| Formula | Symmetry | System | Functional | Remark | ΔE_f [eV] |
|---|---|---|---|---|---|
| trigonal intermetallic RhPd2 | P-3m1 | neutral vacant Pd site, in the palladium-rich limit, using a cell of 27 atoms | PBE | - | 1.25 |
| TaAsBr | - | neutral vacant Br site in a sheet, relative to the pure elements, supercell of 36 atoms | PBE | - | 1.15 |
| orthorhombic WMoSe4 (tungsten molybdenum selenide) | Pmma | neutral antisite Mo on the Se sublattice (next to 2 Mo and 1 W), relative to the pure elements, supercell of 24 atoms | r2SCAN+rVV10 | doubtful: it includes the strain energy of another functional's geometry | 5.11 |
| orthorhombic ZrO2 (zirconium oxide) | Pca2_1 | neutral vacant O site (3-fold site), in the zirconium-rich limit, using a cell of 24 atoms | optB88-vdW | doubtful: it includes the strain energy of another functional's geometry | 0.94 |
| Ti2TaRu3 | P4/mmm | neutral Ru-on-Ti antisite, 24-atom cell, from the pure elements | PET-MAD-S 1.6 (machine-learned potential) | - | 2.37 |
| hexagonal ScInN2 (scandium indium nitride) | P-6m2 | neutral interstitial N, relative to the pure elements, supercell of 32 atoms | MACE-MPA-0 (machine-learned potential) | - | 2.22 |
| hexagonal WSiC2 | P6_3mc | neutral Cu interstitial, relative to the pure elements, supercell of 32 atoms | PBEsol | - | 1.17 |
| Sr5CdO6 | Pmmm | neutral Sr vacancy (site 3 of 3), 24-atom cell, from the pure elements | PBE | doubtful: it includes the strain energy of another functional's geometry | 7.66 |
| tetragonal Ba2LaCu3O6 (barium lanthanum copper oxide) | P4/mmm | neutral vacant Ba site, relative to the pure elements, supercell of 24 atoms | AM05 | doubtful: it includes the strain energy of another functional's geometry | 7.67 |
| tetragonal Pb2SSe | P4/mmm | neutral antisite Se on the Pb sublattice (next to 4 S and 2 Se), relative to the pure elements, supercell of 32 atoms | MACE-MPA-0 (machine-learned potential) | - | 2.45 |
| GaTe (gallium telluride) | - | neutral antisite Te on the Ga sublattice in a sheet, in the gallium-rich limit, using a cell of 36 atoms | WC | doubtful: it includes the strain energy of another functional's geometry | 2.81 |
| GeBiSbTe4 | - | neutral vacant Ge site in a sheet, relative to the pure elements, supercell of 28 atoms | PET-OMat-S (machine-learned potential) | - | 1.18 |
| triclinic Sb4As3Br3 | P-1 | neutral vacant Sb site (site 2 of 2), relative to the pure elements, supercell of 40 atoms | PBE+D3(BJ) | - | 0.73 |
| beta-Nb2N | P-31m | neutral vacant N site (site 1 of 2), in the niobium-rich limit, using a cell of 27 atoms | PET-OMAD-S (machine-learned potential) | - | 0.44 |
| tetragonal CaPd2As2 (calcium palladium arsenide) | I4/mmm | neutral antisite As on the Pd sublattice, relative to the pure elements, supercell of 25 atoms | PET-MAD-S 1.6 (machine-learned potential) | - | 2.32 |
| covellite CuS | - | neutral vacant S site (5-fold site), in the sulfur-rich limit, using a cell of 36 atoms | LDA | doubtful: it includes the strain energy of another functional's geometry | 3.98 |